Compound & Symmetry & System & Theory & Result \\
\hline
AlInSe₂ & #8 & - & DFT (LDA) & computed width of the largest electronic gap close to EF 1.040 eV; computed energy separation between the highest filled and lowest empty states 1.040 eV \\
Ga₃P₂As & #156 & (112̄0) surface, 5.8 Å film & DFT (LDA) & average nearest-neighbor distance ⟨dNN⟩ 2.335 Å; distance between the top and bottom atomic planes of the slab 4.473 Å; shortest nearest-neighbor distance 2.301 Å \\